First-principles data

In4SbAs3 (space group P-43m), Se substituting for Sb, 1 in 4
functional: PBEsol
calculated HOMO-LUMO gap: 0.000 eV

trigonal In<sub>6</sub>As<sub>5</sub>Sb (space group P3m1), cadmium-on-indium substitution (Cd<sub>In</sub>) (site 2 of 6), with 5.56% cadmium
functional: PBE
calculated HOMO-LUMO gap: 0.000 eV

R-phase bismuth iron oxide, neutral vacancy on the bismuth sublattice (V<sub>Bi</sub>), calculated in a cell of 30 atoms
functional: PBEsol
calculated HOMO-LUMO gap: 0.000 eV

orthorhombic Sr<sub>2</sub>CrO<sub>4</sub>Cl (space group Pbcm)
functional: HSE06
calculated HOMO-LUMO gap: 2.373 eV
highest spin moment of any atom: 0.771 μB

cubic perovskite cesium cadmium tribromide, gold-on-cadmium substitution (Au<sub>Cd</sub>), with 25% gold
functional: HSE06
calculated HOMO-LUMO gap: 0.835 eV
net spin magnetisation per cell: 0.997 μB
highest spin moment of any atom: 0.369 μB

AlTaO4 (space group P2/c), Mo substituting for Ta, 1 in 4
functional: PBE0@PBE
calculated HOMO-LUMO gap: 2.558 eV
net spin magnetisation per cell: 1 μB
highest spin moment of any atom: 0.771 μB

monoclinic Al<sub>6</sub>Sb<sub>5</sub>As (space group Pm), neutral arsenic-on-aluminum antisite defect (As<sub>Al</sub>) (site 2 of 6), calculated in a cell of 24 atoms
functional: LDA
calculated HOMO-LUMO gap: 0.000 eV

Ga3AlSb4 (space group R3m), Si substituting for Ga (site 3 of 3), 8.33% Si
functional: PBEsol
calculated HOMO-LUMO gap: 0.000 eV

orthorhombic Ag<sub>2</sub>Ga<sub>2</sub>TeSe<sub>3</sub> (space group Fmm2), lead-on-gallium substitution (Pb<sub>Ga</sub>), 1 out of 8
functional: PBEsol
calculated HOMO-LUMO gap: 0.000 eV

monoclinic Sn<sub>5</sub>Si<sub>3</sub> (space group Cm), carbon-on-tin substitution (C<sub>Sn</sub>) (site 5 of 5), with 5% carbon
functional: PBEsol
calculated HOMO-LUMO gap: 0.000 eV

SiGe (space group P3m1), neutral Si vacancy (next to 4 Si), 32-atom cell
functional: PBEsol
calculated HOMO-LUMO gap: 0.000 eV

trigonal Ga<sub>2</sub>AlPAs<sub>2</sub> (space group P3m1), silicon-on-gallium substitution (Si<sub>Ga</sub>) (next to 4 As), with 25% silicon
functional: PBEsol
calculated HOMO-LUMO gap: 0.000 eV

monoclinic Hg<sub>2</sub>ZnTe<sub>3</sub> (space group C2), aluminum-on-mercury substitution (Al<sub>Hg</sub>), 1 out of 8
functional: LDA
calculated HOMO-LUMO gap: 0.000 eV

rhombohedral Sb<sub>2</sub>Se<sub>2</sub>Te (space group R-3m)
functional: PBE+D3(BJ)
calculated HOMO-LUMO gap: 0.137 eV

InGaSeTe (space group P3m1)
functional: PBE+D3(BJ)
calculated HOMO-LUMO gap: 0.042 eV

monoclinic In<sub>2</sub>S<sub>2</sub>Se (space group C2)
functional: optB88-vdW
calculated HOMO-LUMO gap: 0.000 eV

monoclinic Sn<sub>2</sub>Si<sub>3</sub> (space group C2/m), indium-on-tin substitution (In<sub>Sn</sub>) (next to 3 Si and 1 Sn), with 25% indium
functional: r2SCAN
calculated HOMO-LUMO gap: 0.000 eV

rhombohedral In<sub>7</sub>P<sub>2</sub>As<sub>5</sub> (space group R3m), neutral vacancy on the indium sublattice (V<sub>In</sub>) (site 2 of 7), calculated in a cell of 42 atoms
functional: r2SCAN
calculated HOMO-LUMO gap: 0.000 eV

orthorhombic Ge<sub>7</sub>Sn (space group Pmn2<sub>1</sub>)
functional: GFN1-xTB (tight binding)
calculated HOMO-LUMO gap: 0.000 eV

GaAl3As3Bi (space group R3m), Sn substituting for Ga, 1 in 4
functional: PBEsol
calculated HOMO-LUMO gap: 0.000 eV

trigonal W<sub>3</sub>MoSe<sub>4</sub>Te<sub>4</sub> (space group P3m1), neutral vacancy on the selenium sublattice (V<sub>Se</sub>) (site 1 of 4), calculated in a cell of 36 atoms
functional: optB88-vdW
calculated HOMO-LUMO gap: 0.157 eV

ZrTiO4 (space group Pmc21), P substituting for O (next to 1 Ti and 2 Zr), 1 in 16
functional: HSEsol
calculated HOMO-LUMO gap: 1.683 eV
net spin magnetisation per cell: 1 μB
highest spin moment of any atom: 0.441 μB

HfZrSnSe6 (space group P3m1), As substituting for Se (site 6 of 6), 1 in 24
functional: PBE
calculated HOMO-LUMO gap: 0.000 eV

trigonal Ge<sub>3</sub>As<sub>4</sub> (space group P31c)
functional: MS2
calculated HOMO-LUMO gap: 0.000 eV

beta-indium(II) selenide, lead-on-indium substitution (Pb<sub>In</sub>), 1 out of 16
functional: HSE03
remark: doubtful: the step to a band edge, which was taken from another method's bands, may not hold here
calculated HOMO-LUMO gap: 0.000 eV

orthorhombic SrCa<sub>2</sub>MgPb<sub>2</sub> (space group Pmn2<sub>1</sub>), gallium-on-lead substitution (Ga<sub>Pb</sub>) (7-fold site), with 12.5% gallium
functional: PBE
calculated HOMO-LUMO gap: 0.000 eV

monoclinic SnGe<sub>3</sub>Te<sub>4</sub> (space group Cm), neutral vacancy on the tellurium sublattice (V<sub>Te</sub>) (site 3 of 4), calculated in a cell of 32 atoms
functional: PBEsol
calculated HOMO-LUMO gap: 0.000 eV

orthorhombic LaSO (space group Cmce), nitrogen-on-sulfur substitution (N<sub>S</sub>), with 12.5% nitrogen
functional: AM05
calculated HOMO-LUMO gap: 0.034 eV

InTe (space group P63/mmc), As substituting for Te, 25% As
functional: r2SCAN
calculated HOMO-LUMO gap: 0.000 eV

tetragonal Pt<sub>2</sub>NCl (space group P-4m2), tellurium-on-chlorine substitution (Te<sub>Cl</sub>), 1 out of 8
functional: PBEsol
calculated HOMO-LUMO gap: 0.000 eV

In4Se3S (space group P3m1), Si substituting for In (site 3 of 4), 1 in 16
functional: PBEsol+D3(BJ)
remark: doubtful: the moment doesn't fit the electron count, so bands are partly filled on this k-mesh
calculated HOMO-LUMO gap: 0.000 eV

Ge11Si3 (space group P1), In substituting for Ge (site 6 of 11), 1 in 22
functional: PBE
calculated HOMO-LUMO gap: 0.000 eV